| crystal | symmetry | theory | electronic density of states near the Fermi level (within about 0.4 eV) [states/eV per atom] | spin polarization near EF [%] | largest single-site spin moment (m_max) [Bohr magnetons] |
|---|---|---|---|---|---|
| RuBiO4 | Cmcm | r²SCAN | 0.393 | 40.77 | 0.667 |